First-principles data

amorphous In-Ga-Zn oxide (In:Ga:Zn = 2:1:1), O atom (bonded to 1 In, 1 Ga and 2 Zn; 3.30 Å from the defect) at interstitial H (charge +1; as a hydroxyl; nearest metals Ga at 2.3 Å, In at 2.6 Å, In at 2.8 Å, Ga at 3.1 Å and In at 3.2 Å) / LAK on r2SCAN geometries (remark: such values missed their lab check; a learned potential made the glass; includes a lasting rearrangement of the glass; the sign means little, as η is near 1) / ¹⁷O C_Q -4.04 MHz
bilayer of a-ZrO₂ on top of a-SiO₂, O atom (bonded to 3 Zr at 2.06 to 2.13 Å; 2.6 Å from the defect's centre; 2.1 Å into the amorphous ZrO2 from the interface) at interstitial H (charge -1; 0.4 Å into the amorphous SiO2 from the interface) in a stack / PBEsol ΔSCF on HSE06 geometries (remark: atoms' shifts narrowly missed their lab check; one small model of the interface; includes a wider rearrangement of the stack) / O 1s binding energy shift with respect to the same atom without the defect -0.06 eV / contribution of initial-state effects to the oxygen 1s XPS shift compared with the same atom without the defect -0.07 eV / final-state component of the O 1s CLS vs. the same atom in the defect-free cell 0.01 eV
Si₀.₅Ge₀.₅(001)/SiO₂ heterostructure with the Si₀.₅Ge₀.₅ epitaxially strained to Si, Si atom (bonded to 1 O at 1.66 Å, 1 Ge at 2.32 Å and 2 Si at 2.32 to 2.61 Å; 1.4 Å from the defect's centre; 0.9 Å into the Si0.5Ge0.5 from the interface) at an O vacancy (charge 0; 0.4 Å into the Si0.5Ge0.5 from the interface) in a stack / r2SCAN ΔSCF on HSE06 geometries (remark: atoms' shifts narrowly missed their lab check; one small model of the interface; the alloy is an ordered stand-in; the frozen core made Si's shifts 12% too large in test molecules) / Si 2p binding energy shift with respect to the same atom without the defect -0.62 eV
amorphous In-Zn oxide (In:Zn = 1:2), O atom (bonded to 1 In and 3 Zn; 3.41 Å from the defect) at an O vacancy (charge +2; the missing O was bonded to 2 In and 2 Zn; nearest metals Zn at 2.2 Å, In at 2.5 Å, In at 2.6 Å, Zn at 2.7 Å and Zn at 3.1 Å) / LAK on r2SCAN geometries (remark: such values missed their lab check; a learned potential made the glass) / ¹⁷O C_Q -1.12 MHz
gaseous CFI3, name: fluorotriiodomethane / binary-encounter-Bethe (BEB) theory on Hartree-Fock orbitals with an ωB97M-V threshold (remark: this method missed its lab check) / maximum total electron-impact ionization cross section 17.1 Å²
amorphous Ga₂O₃, O atom (bonded to 3 Ga; 2.25 Å from the defect) at an O vacancy (charge +2; the missing O was bonded to 3 Ga; nearest metals Ga at 1.9 Å, Ga at 2.2 Å, Ga at 2.9 Å, Ga at 3.0 Å and Ga at 3.2 Å) / HSE06 on r2SCAN geometries (remark: such values missed their lab check; a learned potential made the glass; includes a lasting rearrangement of the glass) / ¹⁷O C_Q 6.05 MHz
P substituted at the Mo position in non-crystalline Mo₂C, mean of the per-site values / RPBE on r2SCAN geometries (remark: not checked against measurements; a learned potential made the glass; some hops differ from the host atom's; sites were chosen for an easy hop of the host's atom) / E_bind to an adjacent Mo vacancy (> 0 for attraction) -0.04 eV
Si(111)–OH at 100% coverage of the Si atop sites, band of the Hf-Cl stretch of Cl bonded to Hf (mixed with the motion of the slab's own bonds; 2 modes per cell) at the reacting site after the step O-H* + HfCl4 → O-HfCl3* + HCl, simulation cell of 1.2 nm² / GGA-PBEsol (remark: not checked against measurements; an idealized termination; the product may have lower forms; less sure, as it couples to atoms that were held) / out-of-plane IR intensity per cell 20 km/mol